Calculated properties

| Formula | Space group | observed | Functional | Remark | Result |
|---|---|---|---|---|---|
| 2H-MoTe2 | P63/mmc | - | PBEsol on HSE06 bands with spin–orbit coupling | - | mobility of electrons within the basal plane at room temperature 144.2 cm2/V·s; average electron mobility perpendicular to the stress at room temperature 144.2 cm2/V·s; hole mobility at room temperature averaged over x, y and z 94.42 cm2/V·s; hole mobility perpendicular to the c axis at room temperature 116.3 cm2/V·s; μ_h along c at room temperature 50.66 cm2/V·s; 300 K mobility of holes in the loading direction 50.66 cm2/V·s |
| rhombohedral ZnO | R3m, no. 160 | ZnO (P63mc): electron mobility 150 cm²/(V s) (in the basal plane); ZnO (zincite, P63mc): electron mobility 200 cm²/(V s) (lattice mobility) | PBEsol on HSE06 bands with spin–orbit coupling | doubtful | mobility of electrons within the basal plane at room temperature 372.6 cm2/V·s; average electron mobility perpendicular to the stress at room temperature 372.6 cm2/V·s |
| trigonal AlSiP | P3m1, no. 156 | - | PBEsol on HSE06 bands with spin–orbit coupling | - | mobility of electrons within the basal plane at room temperature 514.8 cm2/V·s; μ_e along c at room temperature 581.2 cm2/V·s; electron mobility parallel to the applied stress at room temperature 581.2 cm2/V·s; average electron mobility perpendicular to the stress at room temperature 514.8 cm2/V·s; hole mobility at room temperature averaged over x, y and z 137.9 cm2/V·s; hole mobility perpendicular to the c axis at room temperature 195.5 cm2/V·s |